ternary skutterudite Ge3Ir2S3, Br_S, at (0.03, 0.19, 0.83), Wyckoff 18f | r2SCAN with HSE06 band edges | emission width at 300 K (hole capture at charge -1) 0.35 eV
4H-carborundum, Pb_C, Wyck. 2b, frac. coords. 1/3 2/3 0.44 | r2SCAN with HSE06 band edges | emission width at 300 K (electron capture at charge +1) 0.41 eV
zinc blende cadmium(II) telluride (F-43m), Ru_Cd | r2SCAN+rVV10 with HSE06 band edges | emission width at 300 K (electron capture at charge +1) 0.25 eV
HfTiO4 (hafnium titanate) (P-1), V_O, Wyckoff position 2i (0.29, 0.04, 0.38) | HSE06 (remark: further charges may be stable) | emission width at 300 K (hole capture at charge +1) 0.69 eV
SmRbO2 (R-3m), Eu_Sm | r2SCAN with HSE06 band edges (remark: Its formation energy is below zero at every Fermi level, so either the crystal takes up this defect in bulk, or a competing phase that would limit it isn't listed) | emission width at 300 K (hole capture at charge -1) 0.58 eV
In2Li2SiSe6 (Cc), In_Li, at (0.21, 0.3, 0.67), Wyckoff 4a | r2SCAN+rVV10 with HSE06 band edges (remark: further charges may be stable) | emission width at 300 K (hole capture at charge +1) 0.39 eV
chalcopyrite BeGeP2, V_Be | r2SCAN with HSE06 band edges (remark: further charges may be stable) | emission width at 300 K (hole capture at charge -2) 0.19 eV
Sr2RhSbO6 (P21/c), Rh vacancy | r2SCAN with HSE06 band edges (remark: further charges may be stable) | emission width at 300 K (electron capture at charge -2) 0.47 eV
α-trisilicon tetranitride, Cr_Si, direct coordinates 0.08 0.51 0, Wyckoff symbol 6c | r2SCAN with HSE06 band edges | emission width at 300 K (hole capture at charge -1) 0.67 eV
chalcopyrite silver gallium ditelluride, Ga_Te | r2SCAN+rVV10 with HSE06 band edges (remark: further charges may be stable) | emission width at 300 K (electron capture at charge 0) 0.23 eV
CdMgTe2 (I-42d), Li_Cd | r2SCAN+rVV10 with HSE06 band edges (remark: further charges may be stable) | emission width at 300 K (electron capture at charge 0) 0.40 eV
Cu3AsS4 (Pmn2_1), Cu_i | r2SCAN with HSE06 band edges | emission width at 300 K (hole capture at charge 0) 0.24 eV
baddeleyite (zirconium oxide), Sc_Zr | r2SCAN with HSE06 band edges | emission width at 300 K (electron capture at charge 0) 0.63 eV
AlIn2N3 (Cmc2_1), N_i | r2SCAN with HSE06 band edges | emission width at 300 K (electron capture at charge +2) 0.64 eV
Bi7Nb3O18 (P1), O vacancy, site 1a at 0.31 0.47 0.93 | r2SCAN with HSE06 band edges (remark: further charges may be stable) | emission width at 300 K (hole capture at charge 0) 0.49 eV
HfMg2O4 (C2/m), Dy_Mg | r2SCAN with HSE06 band edges (remark: further charges may be stable) | emission width at 300 K (hole capture at charge 0) 0.73 eV